Q: What does transition-state theory on rev-vdW-DF2//r2SCAN+rVV10 (no better than guessing on published processes) give for the initial uptake of bis(ethylcyclopentadienyl)ruthenium after the inhibitor diethyl disulfide (100 Pa; a layer with a one-molecule gap in each cell wherever it stays) on pristine Ru(0001) against a methylated amorphous SiO2 model of SiOCH bearing 2.8 Si-CH3 and 1.4 OH groups per nm² (precursor pressure of 10 Pa) (remark: this method missed its lab check on sticking probabilities; first steps on ideal surfaces, not a film's selectivity; one patch of a glass that a learned potential made; the limits are for a further step that takes 1 s or no time; the slab may have a lower form; this approach missed its lab check on selectivity; uptake on Ru(0001) is rough; uptake on SiOCH may be too high)?
A: The minimum log10 ratio of the uptake rate on Ru(0001) to that on SiOCH at 150 °C is 19.1 and the maximum log10 ratio of uptake rates, Ru(0001) over SiOCH, at 150 °C (upper bound) is 22.0.